DFT results

formula & space group & system & expt. & functional & result \\
\hline
rock-salt NaF & Fm-3m & - & a = 4.62 Å (298 K, x-ray diffraction), density = 2.8 g/cm³ (villiaumite, mineral specific gravity) & PBE & lattice parameter along the a axis 4.695 Å; mass per unit volume 2.695 g/cm^3; mean nearest-neighbour distance 2.348 Å; min. internuclear distance 2.348 Å \\
CoFe & - & film with its surfaces parallel to the (110) planes, ~8 Å thick & - & PBEsol & density of states within about 0.2 eV of the Fermi energy 0.679 states/eV per atom; spin polarization P close to the Fermi level -56.39 %; maximum atom-resolved spin moment 2.842 μ_B \\
(11-20)-oriented Al$_{2}$PSb surface & P3m1 & film thickness 14.3 Å & - & PBEsol & E$_{surf}$ 0.52 J m-2 \\
HfSi$_{4}$Ti & P-1 & Sc-on-Hf substitution (ScHf), site fraction 1/6 & - & PBE & lattice parameter along the a axis 3.621 Å; b 7.231 Å; lattice parameter c 7.303 Å; average bond length at the dopant site (10 nearest neighbors) 2.749 Å; relative change in volume per atom 0.133 % \\